Simulation summary

crystal	symmetry	case	method	distance from the Si atom to its nearest neighbour, Te (charge -2) [Å]	displacement of the Si atom from the lattice site (charge -2) [Å]
trigonal tellurium	P3121	substitutional Si atom	DD-RSH-CAM	2.64	0.10